We ran HSE on hydrogen interstitial defect in amorphous In-Al-Zn oxide of metal composition In:Al:Zn = 3:1:2 (EF = E_CBM, μ = ½E(H2)) (remark: a learned potential made the glass; the activation energy is too high, to judge by measurements on In-Ga-Zn oxides) and found that its std. dev. over samples of the combined lowest formation energy and long-range migration barrier, charge +1 is 0.04 eV.
We ran HSE on hydrogen interstitial defect in amorphous In-Ga-Sn oxide of metal composition In:Ga:Sn = 4:1:1 (EF = E_CBM, μ = ½E(H2)) (remark: a learned potential made the glass; the activation energy is too high, to judge by measurements on In-Ga-Zn oxides) and found that its std. dev. over samples of the combined lowest formation energy and long-range migration barrier, charge +1 is 0.07 eV.
When interstitial H in amorphous In-Si oxide (In:Si = 5:1) (Fermi level at the conduction band minimum, against ½H2) is calculated with HSE06 (relaxed in HSE06) (remark: a learned potential made the glass; the activation energy is too high, to judge by measurements on In-Ga-Zn oxides), the std. dev. over samples of the combined lowest formation energy and long-range migration barrier, charge +1 is 0.12 eV.
When an O vacancy in amorphous In-Ga-Zn oxide (In:Ga:Zn = 4:1:1) (Fermi level at the conduction band minimum, against ½O2) is calculated with HSE06 (relaxed in HSE06) (remark: a learned potential made the glass; not checked against measurements), the std. dev. over samples of the combined lowest formation energy and long-range migration barrier, charge +2 is 0.27 eV.
We ran DD-PBE0 on hydrogen interstitial defect in amorphous In-Sn-Zn oxide of metal composition In:Sn:Zn = 1:1:1 (EF = E_CBM, μ = ½E(H2)) (remark: a learned potential made the glass; the activation energy is too high, to judge by measurements on In-Ga-Zn oxides) and found that its std. dev. over samples of the combined lowest formation energy and long-range migration barrier, charge +1 is 0.11 eV.